Simulation summary

AlN in P6<sub>3</sub>mc, (10-10) cleavage through a layer of substitutional C on N sites, wurtzite phase, C areal density 1.62 nm⁻², i.e. 1 per 4 in-plane primitive cells, no net charge, cleavage between atomic layers separated by 1.79 Å, mixed Al/N termination on each side | r²SCAN+rVV10 on r²SCAN geometries (remark: not checked against measurements; may depend on the slab's thickness) | change in the relaxed work of separation per C atom (its segregation energy from the crystal to the new surface, negative if it embrittles): -0.82 eV | relative change in the relaxed work of separation (from the pure crystal's): -4.0 % | relaxed work of separation (both faces together): 5.03 J/m²